We ran MACE-MPA-0 (machine-learned potential) on Bi2CN2O2 (P63/mmc) and found that its heat of formation is -0.63 eV atom⁻¹.